DFT results

crystal  space group  system  functional  result
cubic LaFe₄Sb₁₂  #204  neutral point defect Fe_Sb, 34-atom cell  GGA-PBE  density of states within about 0.4 eV of the Fermi level 0.484 states/eV per atom; spin polarisation near the Fermi level 28.18 %
tetragonal TiVO₄  #113  -  GGA-PBEsol  density of states within about 0.4 eV of the Fermi level 0.393 states/eV per atom; spin polarisation near the Fermi level 80.79 %; largest spin moment on one atom 0.720 μB
cubic Ru₂CoSn  #225  -  GGA-PBEsol  density of states within about 0.4 eV of the Fermi level 1.352 states/eV per atom; spin polarisation near the Fermi level -23.72 %; largest spin moment on one atom 1.903 μB
monoclinic ordered Zr₀.₂₅Ti₀.₇₅Si  #6  -  PBE+D2  density of states within about 0.4 eV of the Fermi level 0.389 states/eV per atom